First-principles data

At the optB88-vdW//rev-vdW-DF2 level, the surface reaction RuH(PF₂)₂(PF₃)₂_ads → RuH(PF₂)(PF₃)₂_ads + PF₂_ads over Ru(0001) (remark: this method puts whole depositions too far uphill; a bond is so stretched that an adsorbate may be little more than its pieces) shows a reaction energy with each species adsorbed separately of -0.10 eV.
At the r²SCAN+rVV10 level, the reaction CH3O3S* + H* → MeSO3H at a full inhibitor layer of methanesulfonic acid (bound by MeSO3H + NH2* → CH3SO3* + NH3; 3.4 per nm²) on amorphous Si₃N₄ film surface with NH₂ and NH site densities of 4.3 and 4.3 nm⁻², respectively (surface cell area 1.16 nm²) (remark: this method missed its lab check on layers' densities and losses; its edge-sharing tetrahedra may be unusually reactive; one patch of a glass that a learned potential made; the slab has a lower form) shows an energy change of reaction, with the products still adsorbed of 3.18 eV, a reaction energy ΔE, products fully separated of 4.32 eV and an energy of desorption of the volatile product of 1.14 eV.
At the r2SCAN meta-GGA level, a-InGaZnO (In:Ga:Zn = 1:3:2) with one O atom replaced by N (charge +1, as N bonded to an O, with O bonded to Ga at 1.89 Å, and N bonded to Ga at 1.92 Å, In at 2.14 Å, In at 2.17 Å) (remark: a learned potential made the glass) shows an O–N bond length of 1.471 Å, a highest harmonic frequency from a partial Hessian of the defect atoms only of 870 cm^-1, a QTAIM charge of that O atom of -0.83 e and a QTAIM charge of that N atom of -0.88 e.
According to HSE06 (relaxed in HSE06), a-InGaZnO (In:Ga:Zn = 1:4:1) with one O atom replaced by N (O site originally coordinated by two Ga (1.82, 1.83 Å) and one Zn (2.02 Å), Fermi level at the CBM, referenced to ½N₂ and ½O₂) (remark: a learned potential made the glass; not checked against measurements, and a related check on crystals missed; one site in one model; includes a lasting rearrangement of the glass) has a formation energy of the defect in the +1 charge state of 5.60 eV.
At the rev-vdW-DF2 level, the W_Al defect 4.2 Å beneath the Al/Ru-terminated (110) surface of RuAl (remark: this method missed its lab check on pure metals) shows a W-for-Al substitution energy vs. solid tungsten and aluminum of 0.31 eV.
According to RPBE//r²SCAN+rVV10, the etch step *Hf + *OH + HCl(g) → *Hf-Cl + H2O(g) (HCl turning OH into H2O; once the site has reacted with 1 HCl) on adsorbate-free m-HfO₂(-111) (1.31 nm² supercell) (remark: not checked against measurements) has an initial-state adsorption energy E_ads (negative values indicate binding) of 0.02 eV and a reaction energy with products still adsorbed, relative to the separated reactants of -0.18 eV.
At the ωB97X-D3(BJ) level, gaseous MoO2Cl2(OMe2)⁺ (doublet, in loosely held pieces, cation of: dichloro(dimethyl ether)dioxomolybdenum) shows a shortest molybdenum–oxygen distance of 1.666 Å and a shortest molybdenum–chlorine distance of 2.213 Å.
According to r²SCAN ΔSCF, an O atom (of a hydroxyl; neighbours Zn at 1.98 Å (which has 5 O), Zn at 2.11 Å (4 O), In at 2.28 Å (5 O); H at 0.994 Å; 0.99 Å from the defect) at an O vacancy holding two H (charge +2; as one H on metal and a hydroxyl; the missing O was bonded to 2 In, 1 Ga and 1 Zn; nearest metals In at 2.1 Å, Zn at 2.2 Å, In at 2.2 Å, Ga at 2.4 Å and Ga at 3.7 Å) in amorphous InGaZnO_x (In/Ga/Zn molar ratio 10/1/1) (remark: a learned potential made the glass; without the cell's charged background, about 0.2 eV higher per unit of positive charge) has an O 1s core-level binding energy shift relative to the O average in the defect-free film of 1.18 eV.
According to transition-state theory on rev-vdW-DF2//r²SCAN+rVV10, SiH3(NSi2H6) adsorbed on pristine TiN(100) (surface cell area 1.16 nm²) (remark: not checked against measurements) has an Ea(molecular desorption, 250 °C) in the Arrhenius rate law of 1.49 eV, a log10 of the first-order rate constant for molecular desorption in s⁻¹ at 150 °C of 3.0, a log10 of the first-order rate constant for molecular desorption in s⁻¹ at 250 °C of 6.4, a log10 of the first-order rate constant for molecular desorption in s⁻¹ at 350 °C of 8.6 and a log10 of the first-order rate constant for molecular desorption in s⁻¹ at 450 °C of 10.3.
At the r²SCAN+rVV10 level, the reaction H2 → H* + H* on clean Cu(111) surface (surface cell area 0.88 nm²) shows a H-H separation in the transition state, bond broken in the reaction of 0.91 Å, a lower bound for the imaginary normal-mode frequency of the first-order saddle point of 392 cm^-1 and a ΔZPE‡ relative to the separated reactants of 0.00 eV.
At the r2SCAN meta-GGA level, monoclinic (P21/c) Hf0.5Zr0.5O2 with Te on 3.12% of the cation sites (stress-free, one quasi-random Zr16Hf15TeO64 cell) (remark: not checked against measurements) shows a shortest pseudocubic lattice parameter of 5.145 Å, an intermediate axis length of the pseudocubic unit cell of 5.207 Å and a longest edge of the pseudocubic cell of 5.328 Å.
At the B2GP-PLYP-D3(BJ)//ωB97X-D3(BJ) level, the gas-phase dissociative ionization e⁻ + Nb(NMe2)4 → Nb(NMe2)3 + NMe2⁺ + 2 e⁻ (remark: not checked against measurements; a ground state's spin is unsure; the ion is taken intact, though it has a lower isomer) shows a 0 K thermochemical threshold energy of 12.51 eV.
At the r²SCAN+rVV10//rev-vdW-DF2 level, the step from cyclo[CCH₂CH₂CHCCHCH₂CH]* and O* (initial state) to cyclo[CCCH₂CH₂CCHCH₂CH]* and OH* (final state) on the Ir(111) facet (remark: not checked against measurements) shows a reaction energy with each species adsorbed separately of -0.13 eV.
According to r²SCAN+rVV10//rev-vdW-DF2, the reaction MoO(OH)Cl2* + H* → MoOCl2* + H2O* on Mo(111) (remark: the same calculation in rev-vdW-DF2 missed its lab check; the saddle is only one stage's, and another may be higher; DFT didn't follow the whole path) has a barrier height from the separately adsorbed reactants of 2.06 eV.
According to r²SCAN+rVV10//rev-vdW-DF2, Co₂Zn₁₁ [I-43m] (remark: not checked against measurements) has a ΔHf(298 K), harmonic approximation of -0.074 eV per atom.
According to r²SCAN+rVV10, the reaction EtI → I* + C2H5* (EtI = iodoethane) on a-Al₂O₃ (7.2 OH/nm²) (surface cell area 1.11 nm²) (remark: this method missed its lab check on barriers; one patch of a glass that a learned potential made; other bonds change too; the slab has a lower form) has an activation energy Ea referenced to the adsorbed state of 1.30 eV and a transition-state energy referenced to the reactants at infinite separation of 0.64 eV.